Calculated properties

| formula | symmetry | case | functional | remark | DOS near EF (about ±0.4 eV) [states/eV per atom] |
|---|---|---|---|---|---|
| TaIr2WO8 (tantalum iridium tungsten oxide) | Cmm2 | in the unit cell of TaNb2WO8 | r²SCAN | doubtful | 0.325 |
| TiHf3Se4Te4 | P3m1 | - | r²SCAN | - | 0.228 |